compound	symmetry	method	net magnetic moment μ [Bohr magnetons per atom]
Sr2H3I	P-3m1	DFT-r2SCAN	0.0